Calculations on a BaTiO₃/BaSnO₃ superlattice (perovskite structure, (110) orientation) (3:1 cation layers per repeat, no external stress) with PBEsol (remark: not checked against measurements) yield a formation energy relative to 0.75 perovskite BaTiO₃ + 0.25 perovskite BaSnO₃ of -0.1 meV per formula unit.